First-principles data

compound, symmetry, system, method, cell volume per atom [A^3/atom]
CsCl-type ruthenium monosilicide, "Pm-3m, #221", -, revPBE, 12.8
Mo2Se3Te, "P3m1, #156", -1.5% uniaxial deformation along [11-20], PBE+D3(BJ), 20.6